DFT results

| crystal | system | functional | remark | shortest bond from adsorbate H to surface Ge [Å] |
|---|---|---|---|---|
| atomic H adsorbed on Ge(111), with one H on each top Ge atom | θ = 0.80 nm⁻² | r²SCAN+rVV10 | at best metastable, as a reacted form is lower in r2SCAN+rVV10; a bond of the surface opens | 1.55 |